First-principles data

TaNb5Mo6 (space group Immm)
functional: r2SCAN meta-GGA
plasma energy: 7.74 eV
root mean square (RMS) electron velocity on the Fermi surface: 8.28 ×10⁵ m/s
ρλ: 7.12 ×10⁻¹⁶ Ω m²
ħω_p,min: 7.27 eV
Drude plasma energy (maximum over directions): 8.17 eV
best-axis ρλ: 6.42 ×10⁻¹⁶ Ω m²

SrMn2B6 (space group Immm)
functional: r2SCAN meta-GGA
plasma energy: 3.00 eV
root mean square (RMS) electron velocity on the Fermi surface: 4.21 ×10⁵ m/s
ρλ: 23.9 ×10⁻¹⁶ Ω m²
ħω_p,min: 2.44 eV
Drude plasma energy (maximum over directions): 3.87 eV
best-axis ρλ: 14.9 ×10⁻¹⁶ Ω m²